According to r2SCAN meta-GGA, Al4IrRuNi2 (#166) has an electron occupation of the 3d subshell per nickel atom of 8.9, a centroid of the occupied Ni 3d PDOS (EF = 0) of -2.59 eV, an electron occupation of the 4d subshell per ruthenium atom of 7.8, a centroid of the occupied Ru 4d PDOS (EF = 0) of -2.87 eV, an electron occupation of the 5d subshell per iridium atom of 8.3 and a centroid of the occupied Ir 5d PDOS (EF = 0) of -3.87 eV.

According to r2SCAN meta-GGA, Fe2YbP2 (#139) has a centroid of the occupied P 3p PDOS (EF = 0) of -5.01 eV.

According to r2SCAN meta-GGA, Pt4LaSi12 (#204) has a lightness in the CIE L*a*b* color space of 72, a color coordinate a* of -5, a CIE 1976 b* coordinate of -1 and a chroma C* of 5.

According to r2SCAN meta-GGA, Al2Ga4Mg3 (#12) has a K0 of 59 GPa.

According to HSE06 hybrid DFT, Fe4CoMgO8 (#160) has a theoretical direct band gap of 2.65 eV.

At the r2SCAN meta-GGA level, CaRh2As2 (I4/mmm) shows a shortest Rh–As distance of 2.46 Å and a shortest Ca–As distance of 3.21 Å.

According to r²SCAN+rVV10, Ca3GaAs3 (P63/m) has a 11 component of the elastic stiffness tensor in Voigt notation of 80.6 GPa, a 12 component of the elastic stiffness tensor in Voigt notation of 31.9 GPa, a 13 component of the elastic stiffness tensor in Voigt notation of 16.1 GPa, a 33 component of the elastic stiffness tensor in Voigt notation of 97.4 GPa and a 44 component of the elastic stiffness tensor in Voigt notation of 19.4 GPa.

According to HSE06 hybrid DFT, LiSr2MnH6 (Fm-3m) has a theoretical energy gap of 3.33 eV.

At the r²SCAN+rVV10 shifted to the HSE06 gap level, ThBiNSe2 (#129) shows a refractive index at 589 nm (E ⊥ c) of 3.53 and a nc(589 nm) of 3.65.

At the r2SCAN meta-GGA level, ZnPt2PdSc4 (#166) shows an ε″ (interband, 3 eV) of 5.3 and an ε″ (interband, 5 eV) of 13.

According to r2SCAN meta-GGA, Au3Ca4Ge (#139) has a principal EFG component Vzz at the Ca site of 0.63 ×10²¹ V/m², a Ca quadrupolar asymmetry parameter ηQ of 0.68, an absolute value of the nuclear quadrupole coupling constant of calcium of 0.624 MHz, a highest pure quadrupole resonance frequency of calcium of 0.127 MHz, a principal EFG component Vzz at the Ge site of 2.59 ×10²¹ V/m² and a Ge quadrupolar asymmetry parameter ηQ of 0.00.

At the HSE06 hybrid DFT level, UY2Tl3Se6 (#12) shows a theoretical energy gap of 1.60 eV.